Q: What does DFT-PBEsol give for a single Mo adatom on Cu(111) under 1.5% of biaxial tension (remark: not checked against measurements)?
A: The hopping diffusion barrier E$_{hop}$ along the lowest-barrier direction is 0.021 eV.

Q: What does RPBE give for a single Mo adatom on Nb_1ML/Mo(110) (pseudomorphic) (remark: not checked against measurements; the added element's arrangement is assumed)?
A: The hopping diffusion barrier E$_{hop}$ along the lowest-barrier direction is 0.319 eV.